r2SCAN meta-GGA predicts that Ba5Ge3 (I4/mcm) has a magnetic moment of 0.00 μB/atom.
r2SCAN+U gives rhombohedral LiUO3 (R3c) a volume of 12.8 Å³/atom.
r2SCAN+rVV10 gives Ca3Sn4Te7 (R-3m) a density of 5.47 g/cm³ and a cohesive energy of 3.66 eV/atom.
DD-r2SCANH with spin-orbit coupling gives monoclinic RbBSe2 (C2/c) a calculated band gap of 3.92 eV.
r2SCAN meta-GGA predicts that PtHg4 (Im-3m) has a density of 13.35 g/cm³, an energy above competing phases of -88 meV/atom, a cohesive energy of 1.66 eV/atom and a states at Fermi level of 0.21 per eV per atom.
HSE06 hybrid DFT gives tetragonal NaTlS2 (I41/amd) a calculated least direct gap of 2.15 eV.
r2SCAN meta-GGA predicts that monoclinic GaPO4 (gallium phosphate) (P21/c) has a magnetic moment of 0.00 μB/atom.
r2SCAN meta-GGA gives hexagonal Ca3Rh(CN)3 (P63/m) a density of 3.11 g/cm³, an energy above competing phases of 40 meV/atom and a cohesive energy of 5.61 eV/atom.
r2SCAN+rVV10 gives tetragonal Mn4SeS3 (P4/mmm) a magnetic moment of 0.00 μB/atom.
optB86b-vdW gives HfZrOCl2 (P3m1) a density of 6.64 g/cm³ and a states at Fermi level of 0.50 per eV per atom.
r2SCAN meta-GGA gives orthorhombic HfMo2B3 (Cmcm) a share of sunlight that a flat surface absorbs of 43 %, a plasmonic quality −ε1/ε2 at 633 nm of 0.00, a reflectance at 633 nm of 56 %, a contrast of the reflectance between polarisations at 633 nm of 7 points and a ratio of the second-greatest to the greatest of the three principal plasma energies of 0.90.
As measured, Bi2Se3 (R-3m) has a static permittivity of 113 (in the basal plane). r2SCAN+D4 predicts that rhombohedral bismuth(III) selenide has a static dielectric constant of 58.7.
r2SCAN meta-GGA predicts that hexagonal VCrP2 (P-6m2) has a formation energy of -0.61 eV/atom.
r2SCAN+rVV10 gives NdAgBi2 (P4/nmm) a volume of 27.1 Å³/atom.
r2SCAN meta-GGA predicts that rhombohedral YZn3P3 (R3m) has a density of 4.66 g/cm³, an energy above competing phases of -17 meV/atom and a cohesive energy of 3.42 eV/atom.
HSE06 hybrid DFT predicts that cubic K2Sn2O3 has a calculated band gap of 1.85 eV.
r2SCAN meta-GGA predicts that TaO(AsO4) (P212121) has an electronic permittivity of 3.60, a lowest optical vibration at Γ of 42 cm⁻¹, a highest vibration at Γ, with the longitudinal shift of 1066 cm⁻¹ and a mean frequency of the polar vibrations of 205 cm⁻¹.
G₀W₀@r2SCAN (with r2SCAN's spin-orbit coupling added) gives NaGaCl4 (I-4) a calculated least direct gap by G0W0 with spin-orbit coupling of 7.92 eV and a calculated excess of the least direct gap over the band gap by G0W0 with spin-orbit coupling of 0.14 eV.
a learned potential, harmonic, on a structure that the potential relaxed and DFT didn't gives monoclinic La2BeO4 (P21/c) a lowest optical phonon at Γ (negative if imaginary) by a learned potential of 70 cm⁻¹, a highest phonon at Γ without the LO shift by a learned potential of 844 cm⁻¹, a lowest phonon among the waves that double the cell (negative if imaginary) by a learned potential of 34 cm⁻¹, a most imaginary phonon (negative, or 0 if there is none) by a learned potential of 0 cm⁻¹, a top of the phonon spectrum by a learned potential of 875 cm⁻¹ and a mean phonon frequency by a learned potential of 363 cm⁻¹.
PBE, for the best-conducting or the mean polarisation gives tetragonal TlPd2Te2 (I4/mmm) (wavelength: 633, thickness: 10) an energy of the lowest plasmon for the best-conducting or the mean polarisation of 1.57 eV.
DFT-LDA gives rhombohedral Li3AlCl6 (R3) a depth of absorption at 30.4 nm by TDDFT of 513.9 nm, a depth of absorption at 58.4 nm by TDDFT of 14.5 nm, a reflectance at 30.4 nm by TDDFT of 0.20 %, a reflectance at 58.4 nm by TDDFT of 6.0 % and a depth of absorption at 30.4 nm over that at 58.4 nm of 35.4.
a learned potential, harmonic, on a structure that the potential relaxed and DFT didn't gives triclinic Li2WO5H2 (P1) a lowest optical phonon at Γ (negative if imaginary) by a learned potential of 92 cm⁻¹, a highest phonon at Γ without the LO shift by a learned potential of 3786 cm⁻¹, a lowest phonon among the waves that double the cell (negative if imaginary) by a learned potential of 25 cm⁻¹, a most imaginary phonon (negative, or 0 if there is none) by a learned potential of 0 cm⁻¹, a top of the phonon spectrum by a learned potential of 3794 cm⁻¹ and a mean phonon frequency by a learned potential of 654 cm⁻¹.
r2SCAN meta-GGA predicts that tetragonal Cu3Cl4 (I-42m) has a density of 3.74 g/cm³, an energy above competing phases of -39 meV/atom, a cohesive energy of 3.10 eV/atom and a states at Fermi level of 0.82 per eV per atom.
r2SCAN meta-GGA gives HgZn3Ge2S8 (C2) a volume of 22.2 Å³/atom.
r2SCAN+rVV10 gives triclinic MoTe4Br (P-1) a density of 6.22 g/cm³, an energy above competing phases of -12 meV/atom and a cohesive energy of 3.20 eV/atom.
r2SCAN meta-GGA gives hexagonal La2NBr (P63/mmc) a magnetic moment of 0.00 μB/atom.
optB86b-vdW predicts that Li3BiH (Immm) has a formation energy of -0.40 eV/atom.
r2SCAN meta-GGA predicts that tetragonal ThIr3P (I4mm) has a density of 16.09 g/cm³, a cohesive energy of 7.13 eV/atom and a states at Fermi level of 0.579 per eV per atom.
r2SCAN+rVV10 with independent particles and HSE06's gap, where absorption reaches 1 per μm gives orthorhombic Cs2AgI5 (Pmm2) (remark: by direct transitions alone, 0.05 eV above the indirect gap) a photon energy at which absorption reaches 1 per μm of 1.56 eV.
r2SCAN, averaged at 300 K predicts that rhombohedral SrZnInP2 (R-3m) has a mean hole mass of 0.277 mₑ.
r2SCAN+rVV10 predicts that orthorhombic BaMgS2 (Cmc21) has a magnetic moment of 0.00 μB/atom.
r2SCAN+rVV10 predicts that monoclinic LiBeF3 (lithium trifluoroberyllate) (C2/c) has a density of 2.75 g/cm³, an energy above competing phases of -6 meV/atom and a cohesive energy of 5.05 eV/atom.